slab of Pca2_1 Hf0.5Zr0.5O2(111) in contact on both sides with the (111) surface of short-circuited platinum electrodes, 6 cation planes thick, ordered alloy, fcc Pt strained to fit the film, abrupt single-domain model, polarization counted from cubic fluorite, with Nb in place of all the outermost cations and 1/2 O added for each outermost cation at its top interface, polarized toward the top interface by r2SCAN+rVV10 (remark: not checked against measurements; an electrode reconstructed; the film became distorted at an interface) → P_z(mid-film structure) − P_z(cubic fluorite) at zero field 30.7 μC/cm2, out-of-plane strain at the film center relative to bulk with the same in-plane lattice parameters -0.6 %